Calculated properties

1. CaBi<sub>2</sub>NpO<sub>8</sub> (space group Cmmm): r2SCAN magnetisation μ<sub>0M</sub> 0.072 T, spin polarization at the Fermi level 27 %
2. tetragonal HfZr2AuN (space group P4/mmm): r2SCAN partial DOS of Hf 5d states at E<sub>F</sub> per eV and Hf atom 0.75, partial DOS of Zr 4d states at E<sub>F</sub> per eV and Zr atom 0.80, partial DOS of Au 5d states at E<sub>F</sub> per eV and Au atom 0.16, partial DOS of N 2p states at E<sub>F</sub> per eV and N atom 0.052
3. EuTa2O6 (space group Pnma): r2SCAN ΔE to next VB (same spin) 0.00 eV
4. C<sub>13</sub>H<sub>12</sub>N<sub>2</sub>O<sub>4</sub>S<sub>2</sub> (space group P-1): r2SCAN+rVV10 C 2p orbital occupancy per atom 2.6, centroid of the occupied C 2p PDOS (E<sub>VBM</sub> = 0) -5.58 eV, H 1s orbital occupancy per atom 0.7, centroid of the occupied H 1s PDOS (E<sub>VBM</sub> = 0) -6.00 eV, O 2p orbital occupancy per atom 4.3, centroid of the occupied O 2p PDOS (E<sub>VBM</sub> = 0) -4.88 eV
5. Na<sub>6</sub>OBr<sub>4</sub> (space group R-3c): r2SCAN + spin-orbit coupling spin-splitting energy ΔE (VB) 0.00 meV, valence-band spin-splitting strength α<sub>v</sub> 0.00 eV Å, conduction-electron spin splitting 0.00 meV, CB spin-splitting coefficient α 0.00 eV Å
6. CaPdGa (space group Pbcm): r2SCAN optical reflectivity R at 450 nm 58 %, optical reflectivity R at 550 nm 60 %, optical reflectivity R at 633 nm 64 %, optical reflectivity R at 650 nm 64 %
7. MgSnSb (space group Cm): r2SCAN+rVV10 total solar absorptance of an opaque surface 60 %, luminous transmittance of a 10 nm thick film 31 %, width of the photon-energy range with hyperbolic dispersion 0.00 eV, average imaginary part of the interband relative permittivity (800–2500 nm) 5.2
8. Ba<sub>2</sub>Ir<sub>2</sub>Ga<sub>5</sub> (space group P4/mmm): r2SCAN calculated SOC-corrected band gap 0.00 eV